Calculated properties

Task: estimate the PBEsol on r²SCAN geometries result for palladium impurity atoms dissolved in cubic HfC in Fm3̄m, No. 225 (rich limits from the elemental reference phases or the onset of spontaneous vacancy formation, neglecting secondary compound phases) (remark: the same calculation in r2SCAN missed its lab check).
Answer: equilibrium activation energy of diffusion by C vacancies, from its most stable site (Hf-rich) 3.30 eV and equilibrium activation energy of diffusion by C vacancies, from its most stable site (C-rich) 5.15 eV